Within ωB97X-D3(BJ), gaseous Y(iPr)Cl2 (name: dichloro(isopropyl)yttrium) is found to have an Y Hirshfeld charge of 0.74 e, a total Hirshfeld charge of the CH(CH₃)₂ moiety of -0.09 e and a Hirshfeld net atomic charge on each chlorine of -0.33 e.